When the oxygen self-interstitial (O_{i}) in beta-Ga2O3 (charge +1, spin 1/2, about C1 symmetry, nucleus: O with 1 O at 1.31 Å and 1 Ga at 2.00 Å, part of the defect and with the most spin) is calculated with r2SCAN on HSE06 geometries, the quadrupole coupling eQVzz/h of ¹⁷O is 14.2 MHz and the net spin on the atom (in its Voronoi cell) is 0.479 electrons.
When planar-constrained hexagonal h-AlN with 16.7% of the cations replaced by Gd (clamped to the wurtzite phase's (0001) plane at +2% biaxial strain, one quasi-random Al40Gd8N48 cell) is calculated with PBEsol (remark: not checked against measurements), the lattice constant a is 3.299 Å and the lattice constant c is 4.581 Å.